monoclinic Si₂GeO₆ in C2, No. 5, (001) in-plane biaxial strain of +1.2% by SevenNet-0 (machine-learned potential) → strain-induced change in total energy 0.862 meV atom⁻¹, mean in-plane stress σ∥ (positive = tensile) 0.828 GPa
monoclinic WMoS₂Se₂ in Cm, No. 8, sheared by +3.6% between the [010] and [001] axes by PBE+D3(BJ) → strain-induced change in total energy 6.376 meV atom⁻¹, shear component of the stress tensor 3.075 GPa
tetragonal rutile SnO₂, (001) in-plane biaxial strain of -1% by DFT (PBEsol) → strain-induced change in total energy 2.446 meV atom⁻¹, mean in-plane stress σ∥ (positive = tensile) -3.037 GPa
trigonal Cd₈S₇Se in P3m1, No. 156, under uniaxial strain of +1.5% in the [11̄00] direction by Stillinger-Weber (force field) → strain-induced change in total energy 1.762 meV atom⁻¹, uniaxial stress σ (positive in tension) 1.488 GPa